{"formula": "bare α-quartz SiO2(0001), closed by siloxane bridges", "case": "etch step (*O)2SiF2 + HF(g) + HF(g) → (*O)SiF3 + *OH + HF(g) (HF breaking the Si-O back bond, with a second HF as the proton's relay; once the site has reacted with 2 HF), 1.44 nm² cell", "xc": "rev-vdW-DF2//r2SCAN+rVV10", "remark": "r2SCAN+rVV10 missed its lab check on barriers", "activation energy from the adsorbed state [eV]": 0.75, "ETS (relative to separated reactants) [eV]": 0.02, "reverse barrier from the adsorbed products [eV]": 0.67}
{"formula": "gaseous InCl2(StBu)", "case": "name: (tert-butanethiolato)dichloroindium", "xc": "binary-encounter-Bethe (BEB) theory on G0W0 levels//ωB97X-D3(BJ)", "remark": "this method missed its lab check", "peak value of the total electron ionisation cross-section Q_ion [Å²]": 25.9}
{"formula": "silicon (Si)", "sg": "Fd-3m, no. 227", "case": "magnesium interstitial at the 90° Shockley partial, Burgers vector 1/6⟨112⟩, line along ⟨110⟩, glide plane (111), core structure: glide set, with the single-period reconstruction, one defect per 15.4 Å of line", "xc": "r²SCAN", "remark": "not checked against measurements", "+2/+1 charge-state transition energy at the dislocation core, referenced to the bulk valence band edge [eV]": 0.21, "Fermi level above the bulk VBM at which the defect in the bulk changes between charge states +2 and +1 [eV]": 0.58}
{"formula": "bare Pnma-NiSi(010) (shortest cell edge along b)", "case": "surface Ni atom (bonded to 4 Si, and to C and Pt of the adsorbate; 0.3 Å above the adsorbate-free surface's top heavy atom) beside reacted Pt(MeCp)Me3 (split into C2H6Pt (on Ni and Si), C6H7 (on Ni and Si) and CH3 (on Si)), coverage = 0.89/nm2", "xc": "PBEsol ΔSCF on r2SCAN+rVV10 geometries", "remark": "its lab check passed, but had no case like this; the thin slab distorts; the surface is metastable, as it has a lower form; its calibration, in a metal, may not carry over; other products may be lower", "Ni 2p3/2 core-level binding energy relative to EF (calibrated against one experimental peak) [eV]": 852.85}
{"formula": "capacitor at V = 0 (film: wurtzite ZnO (0001), both electrodes: TiN (111) with Ti termination)", "case": "8 cation layers thick, rock-salt TiN strained to match the film, single domain", "xc": "RPBE on r2SCAN+rVV10 geometries", "remark": "the same calculation in HSE06 missed its lab check; an interface reacted; sensitive to the k-mesh; carriers spilled into the film in r2SCAN+rVV10, so barriers and fields reflect a pinned band edge, not the interface", "Schottky barrier for electrons ΦBn (P away from the contact) [eV]": -1.20, "Schottky barrier for electrons ΦBn (P toward the contact) [eV]": -0.77, "depth of the valence-band maximum below the electrode Fermi level (P away from the interface) [eV]": 2.11, "hole SBH at the interface on the head side of the polarization vector [eV]": 1.68}
{"formula": "Ti diffusion along the coincidence interface of Cu(111) with N-terminated TiN(111)", "case": "matched at 4:3 surface cells, rotated by 30°, TiN strained by -2.4% and -2.4%", "xc": "GGA-PBEsol", "remark": "the same calculation in r2SCAN missed its lab check; an idealized interface", "excess energy of Ti on a substitutional site over the most favorable Ti configuration there [eV]": 0.00, "energy difference between the substitutional Ti–vacancy pair on Cu sites and the most stable state of Ti there [eV]": 0.20}
{"formula": "one adsorbed bismuth atom at a step with a triangular microfacet (B type) on the (0001) surface of titanium", "xc": "transition-state theory on RPBE with PBEsol's prefactor", "remark": "the same calculation in r2SCAN+rVV10 missed its lab check on barriers", "hop frequency per pathway along the bottom of the step at 25 °C [s⁻¹]": 5.3e+09, "hop frequency per pathway along the bottom of the step at 100 °C [s⁻¹]": 1.6e+10, "hop frequency per pathway along the bottom of the step at 250 °C [s⁻¹]": 5.9e+10}
{"formula": "lone Mg adatom at a step of W(110) whose edge runs along a close-packed row", "xc": "transition-state theory on r2SCAN+rVV10", "remark": "this method missed its lab check on barriers; the slab's magnetism may be an artefact", "hop frequency per pathway along the bottom of the step at 25 °C [s⁻¹]": 7.5e+07, "hop frequency per pathway along the bottom of the step at 100 °C [s⁻¹]": 6.5e+08, "hop frequency per pathway along the bottom of the step at 250 °C [s⁻¹]": 7.5e+09, "hop frequency per pathway along the bottom of the step at 400 °C [s⁻¹]": 2.9e+10}